{"compound": "monoclinic hafnium oxide", "system": "Si_Hf–Ta_Hf, in its lowest form at each charge", "method": "DD-r2SCAN", "remark": "the supercell may bias an open shell's anisotropy; not checked against measurements", "slope of the defect formation energy versus biaxial strain in the (001) plane (tensile positive) for charge state 0 [meV/%]": 108, "∂E_form/∂ε for [100] uniaxial loading with free lateral relaxation, tensile strain positive, charge 0 [meV/%]": -27}